{"compound": "bare α-Al2O3(0001)", "system": "surface Al atom (bonded to 3 O, and to Cl of the adsorbate; 0.4 Å above the adsorbate-free surface's top heavy atom; one of 3 alike) beside reacted NbCl5 (split into Cl4Nb (on Al and O) and Cl (on Al)), coverage 0.73 per nm²", "method": "r2SCAN on r2SCAN+rVV10 geometries", "remark": "other products may be lower", "Bader charge of Al (ground state) [e]": 2.46, "Bader charge of Al (with the core hole, counting its charge) [e]": 2.88, "range of the initial-state Al 2p3/2 shifts over the like atoms (highest less lowest) [eV]": 0.21}